formula  space group  case  functional  remark  net spin moment [μ_B/atom]
MnPt$_7$Si$_2$  I4/mmm  under uniaxial strain of -3% in the [001] direction, other dimensions fixed  SOGGA  -  0.42
BiVSe$_4$  Pnna  -  r2SCAN meta-GGA  -  0.11
Cs2CaMn2Te4  C2/m  on the lattice of Cs2CaCd2Te4  r2SCAN meta-GGA  -  1.11
ReV$_2$S$_2$Se$_4$  P3m1  -  TASK  -  0.29
RhCoNi$_2$Ag$_2$  Cm  -  HISS  -  0.78
YbMnSb$_2$  P4/nmm  AFM ↑↑↓↓  DFT (PBEsol)  4f moments left out  0.00
W$_4$Mn$_3$  R-3m  at the lattice parameters of W$_4$Mo$_3$  r2SCAN meta-GGA  -  1.45
PtSe2Te2V  Cm  ↑↑↓  TM  -  0.06
RbSmO2  R-3m  -  BEEF-vdW  -  1.25
LiFeI$_4$  P2/m  ferromagnetic (001) planes stacked antiferromagnetically  r2SCAN+rVV10  doubtful: a label or description may not fit the structure that was computed  0.00
Ta$_3$NbFe$_4$Co$_4$Ga$_4$  P-43m  -1.5% (111) biaxial strain  r2SCAN meta-GGA  -  0.25
UAu2Ge2  I4/mmm  -  r2SCAN+SOC  not the ground state  0.55
Fe3RuNi8  C2/m  -  DFT-LDA  -  1.05
Co4Ni  Immm  +2% biaxial strain in the (100) plane  vdW-DF-cx  -  1.41
Mn$_3$Pd  P-4m2  -  BEEF-vdW  -  0.00
Fe$_6$GaGe  P4/mmm  -  rSCAN  -  1.85